{"compound": "Ti4CN3", "space_group": "I4/mmm", "method": "DFT (PBEsol)", "bulk modulus [GPa]": 292}
{"compound": "BaCrF6", "space_group": "R-3, rhombohedral", "method": "vdW-DF-C09", "theoretical electronic band gap [eV]": 0.00}
{"compound": "Sc2N", "space_group": "P-3m1", "method": "DFT (r2SCAN)", "electron-phonon resistivity at 300 K [μΩ-cm]": 37.6}
{"compound": "W2InGaO8", "space_group": "Imm2", "method": "HSE12", "theoretical electronic band gap [eV]": 0.00}